Calculated properties

According to r2SCAN, KSb2(PO4)(SO4)2 (space group P-1) has an average volume per atom of 14.3 Å³ per atom.